[r2SCAN+rVV10] Sr3MgAs6O18I2 (space group P3): crystal density = 4.73 g/cc, energy relative to competing phases = 17 meV atom⁻¹, cohesive energy = 4.61 eV/atom
[r2SCAN+rVV10] HgSn2As2 (space group P-3m1), (10-10) surface: workfunction = 4.32 eV
[r2SCAN+rVV10] RuO(NO3)2 (space group C2/m): crystal density = 3.12 g/cc, energy relative to competing phases = 11 meV atom⁻¹, cohesive energy = 4.13 eV/atom
[r2SCAN+rVV10] YCuNiS4 (space group Pm): total magnetic moment per atom = 0.00 μ_B/atom
[DFT-r2SCAN] LaMgCu4 (space group F-43m), (311) surface: surface formation energy = 1.16 J m-2
[r2SCAN+rVV10] TiMnRuAl (space group F-43m), (210) surface: surface formation energy = 2.52 J m-2
[DFT-r2SCAN] ScRuN (space group Amm2): cell volume per atom = 12.3 Å3/atom
[DFT-r2SCAN] Li2Mn2GaTe5 (space group P21): largest atomic magnetic moment = 4.33 Bohr magnetons, μ_0M = 0.34 T, magnitude of the spin polarization at the Fermi level = 100 %, energetic preference for ferromagnetism over the lowest-lying alternative ordering = 16 meV per magnetic atom
[DFT-r2SCAN] WMn5Al6Si6 (space group P4mm): total magnetic moment per atom = 0.00 μ_B/atom
[DFT-r2SCAN] Cu2RuO3 (space group R-3m): ΔE_f = -0.64 eV/atom
[r2SCAN+rVV10] AgBiRuO4 (space group P21): crystal density = 8.70 g/cc, energy relative to competing phases = 57 meV atom⁻¹, cohesive energy = 4.43 eV/atom, density of states at the Fermi level = 0.15 per eV per atom
[r2SCAN+rVV10] PtOF2 (space group C2/m): crystal density = 8.56 g/cc, energy relative to competing phases = 43 meV atom⁻¹, cohesive energy = 3.81 eV/atom
[r2SCAN+rVV10] Zn2OSe (space group P3): cell volume per atom = 16.6 Å3/atom
[DFT-r2SCAN] Be2AsP3 (space group Imm2): crystal density = 3.13 g/cc, energy relative to competing phases = 69 meV atom⁻¹, cohesive energy = 3.73 eV/atom
[DFT-PBEsol] half-Heusler MgCuSb(210) surface (space group F-43m): surface formation energy = 0.93 J m-2
[DFT-r2SCAN] Sr2Y2CP2 (space group Pnma): total magnetic moment per atom = 0.00 μ_B/atom
[DFT-r2SCAN] HfRh6Zn5 (space group Cmmm): ΔE_f = -0.62 eV/atom
[r2SCAN+rVV10] Ho2CrO2S4 (space group P21/c) (remark: 4f moments left out): total magnetic moment per atom = 0.22 μ_B/atom
[DFT-PBEsol] Li2FeN2(110) surface (space group Ibam): workfunction = 2.70 eV
[DFT-r2SCAN] W2Al4Si (space group C2/m), (11-2) surface: surface formation energy = 2.06 J m-2
[DFT-r2SCAN] Mn6Pd5Al7 (space group P-62m): cell volume per atom = 14.9 Å3/atom
[r2SCAN+rVV10] Ag3RuCl6 (space group Pna21): crystal density = 4.85 g/cc, energy relative to competing phases = 22 meV atom⁻¹, cohesive energy = 3.12 eV/atom
[DFT-r2SCAN] Ta3CoB3(113) surface (space group Cmcm): workfunction = 4.57 eV
[DFT-r2SCAN] Mo2CrB6 (space group R-3m): bulk modulus B_0 = 278 GPa
[r2SCAN+U+rVV10] V2OCl4 (space group Pnna): theoretical bandgap = 1.58 eV
[DFT-r2SCAN] Os2TaAl (space group P-3m1): energy relative to competing phases = 39 meV atom⁻¹, density of states at the Fermi level = 0.13 per eV per atom
[r2SCAN+rVV10] LaAsTe (space group Pnma): total magnetic moment per atom = 0.00 μ_B/atom
[DFT-r2SCAN] Cs3PdO2 (space group P42/mnm): ΔE_f = -1.00 eV/atom
[r2SCAN+rVV10] ZnSnSbAs (space group R3m): cell volume per atom = 28.1 Å3/atom
[r2SCAN+U] MnHfN2 (space group I41/amd): elastic shear modulus = 121 GPa, elastic modulus (E) = 302 GPa
[r2SCAN0] Ca11La3Sm2O14 (space group P4mm) (remark: 4f levels left out): theoretical bandgap = 0.00 eV
[DFT-r2SCAN] Fe5Co3Al20 (space group Amm2): ΔE_f = -0.30 eV/atom